DFT results

Sb substituting for Ge in Ta2V2GeSi in P4mm (1 in 4) was studied in DFT (LDA) (remark: doubtful: it includes the strain energy of another functional's geometry), where its substitution energy E_sub equals 1.8 eV.
A neutral vacancy on the Se sublattice in ordered PbS0.5Se0.25Te0.25 in P-1 (32-atom simulation cell, with respect to the elemental phases) was studied in DFT-PBEsol, where its formation enthalpy equals 2.2 eV.
A neutral Cu-on-Ga antisite defect (site 1 of 2) in CuGa5Te8 in P-42m (28-atom simulation cell) was studied in DFT-r2SCAN, where its average outward displacement of the defect's nearest neighbors equals -0.070 Å and its displacement d_max of the most displaced host atom equals 0.082 Å.
Within PET-OMat-S (machine-learned potential), a substitutional Ir impurity at the Pd site in Pd2In3 in P-3m1 (substitution level 1/12) is found to have a substitution energy E_sub of 0.7 eV.
ScVO4 in P2/c was studied in DFT-r2SCAN (remark: doubtful), where its harmonic mean of the directional hole effective masses equals 1.451 m0.
Within rev-vdW-DF2, a substitutional Bi impurity at the Pt site (site 3 of 4) in SnPt4S7Se3 in P3m1 (substitution level 1/12) is found to have a substitution energy E_sub of 1.2 eV.
Within DFT-PBEsol, Ba8Ir4Cu3Au in R3m is found to have an electronic density of states near the Fermi level (within about 0.4 eV) of 0.667 states/eV per atom and an energy relative to the composition-weighted average of Ba2IrCu and Ba2IrAu in their R3m forms of 0.971 meV atom⁻¹.
Within r²SCAN+D3(BJ)-ATM, a nanosheet of 2H-VSe2 in P63/mmc (number of layers: 3) is found to have an ionisation energy of 5.6 eV.
Within DFT-HSE06, neutral N in an interstitial position in Sr2Au3CuGa4 in C222 (30-atom simulation cell) is found to have an electronic density of states near the Fermi level (within about 0.4 eV) of 0.332 states/eV per atom.
Within DFT-HSE06, the (010) surface of CoPS in P21/c (13.4 Å film) is found to have an ionisation energy of 5.3 eV.
A substitutional Zn impurity at the Sc site (site 1 of 3) in InSc3O6 in Cm (16.7% Zn doping) was studied in DFT (LDA), where its net spin magnetization integrated over the cell equals 1 Bohr magnetons and its largest atomic spin magnetic moment equals 0.237 Bohr magnetons.
RbCrSnSe4 in Pm was studied in DFT-PBEsol (remark: doubtful: the moment doesn't fit the electron count, so bands are partly filled on this k-mesh), where its calculated HOMO-LUMO gap equals 0.000 eV.
Ir substituting for Ta in LaTaO4 in Cmc21 (1 in 4) was studied in DFT-PBEsol, where its substitution energy E_sub equals 8.4 eV.
Within PET-OMat-S (machine-learned potential), Rb4CdP2 in R-3m is found to have a bulk modulus K of 14 GPa.
Within DFT-PBEsol, a neutral Hf vacancy (site 2 of 3) in Hf5TiC2N4 in P-3m1 (36-atom cell) is found to have an electronic density of states near the Fermi level (within about 0.4 eV) of 0.198 states/eV per atom.
Within DFT-r2SCAN, a (110) film of Mn2FeGa (about 8 Å thick) is found to have an electronic density of states near the Fermi level (within about 0.2 eV) of 0.758 states/eV per atom, an electron spin polarization in an energy window around E_F of -24.32 % and a largest atomic spin magnetic moment of 3.557 Bohr magnetons.